Calculated properties

Si(100)-(2×1) surface with every surface dimer terminated by one F per atom, etch step (*Ge)(*Si)SiF2 + F2(g) → (*Si)SiF3 + *GeF (F2 breaking the Si-Ge back bond; once the site has reacted with 1 F2; Ge in place of one of the site's Si neighbours), lateral cell area of 1.18 nm² by r2SCAN+rVV10 (remark: not checked against measurements) => initial-state adsorption energy E_ads (negative values indicate binding) -0.19 eV, reaction energy ΔE = E(product) − E(separated reactants), most favorable site found -7.27 eV
bare amorphous InGaZnO4, etch step CCl4(g) → CCl3 (on 1 Ga and 1 O) + Cl (on 2 Zn) (CCl4 breaking its C-Cl bond), 1.16 nm² cell by RPBE//r2SCAN+rVV10 (remark: not checked against measurements; one patch of a glass that a learned potential made) => initial-state adsorption energy E_ads (negative values indicate binding) 0.16 eV, ΔE_rxn (separated reactants → product) -1.65 eV
(2×1) phase of Cl-covered Si(001), reaction H2(g) + Cl* → H* + HCl(g) (exchange with a surface group; the two bonds swap partners) at a surface Ge atom next to Si, 2.36 nm² slab cell by HSE06-D3(BJ)//r2SCAN+rVV10 (remark: not checked against measurements) => binding energy before reaction (negative if bound) -0.05 eV
otherwise H-covered 4H-SiC(000-1), reaction AlCl3(g) → AlCl2* + Cl* (dissociative adsorption) at two neighbouring top atoms (bare C and bare C), 0.98 nm² slab cell by rev-vdW-DF2//r2SCAN+rVV10 (remark: not checked against measurements) => binding energy before reaction (negative if bound) -3.24 eV
bare W(110), reaction N2H4 → NHNH2* + H* (dissociative adsorption), 1.13 nm² cell by rev-vdW-DF2//r2SCAN+rVV10 (remark: not checked against measurements) => binding energy before reaction (negative if bound) -1.84 eV, reaction energy ΔE, separated reactants → product -3.14 eV
SiO2(101) surface (α-cristobalite) bearing 4.9 OH/nm² as single silanols, reaction O-H* + Si(nPr)(OMe)3 → O-Si(OMe)3* + C3H8 (first ligand exchange), 1.63 nm² slab cell by RPBE//r2SCAN+rVV10 (remark: not checked against measurements) => binding energy before reaction (negative if bound) 0.01 eV, energy of the separated products relative to the separated reactants -1.36 eV, reaction energy for the lowest-energy site found, between separated reactants and separated products -1.38 eV, reaction energy excluding product desorption (separated reactants to adsorbed products) -0.83 eV, desorption energy E_des (gaseous product) -0.53 eV
clean GaAs(001)(2×4)-β2, reaction H2S(g) → SH* + H* (dissociative adsorption) at the two atoms of one dimer (bare As and bare As), dimer of the uppermost layer, lateral cell area of 2.55 nm² by rev-vdW-DF2//r2SCAN+rVV10 (remark: not checked against measurements; the adsorbed state is at another site) => binding energy before reaction (negative if bound) -0.66 eV
H-passivated Ge(110), reaction Si3H8(g) + H* → Si2H5* + SiH4(g) (exchange with a surface group; the molecule's Si atom gives one of its own H atoms to the leaving group, and takes the surface's) at a surface Ge atom, 1.36 nm² slab cell by HSE06-D3(BJ)//r2SCAN+rVV10 (remark: not checked against measurements) => binding energy before reaction (negative if bound) -0.51 eV, energy of the separated products relative to the separated reactants -0.58 eV, reaction energy excluding product desorption (separated reactants to adsorbed products) -0.83 eV, desorption energy E_des (gaseous product) 0.25 eV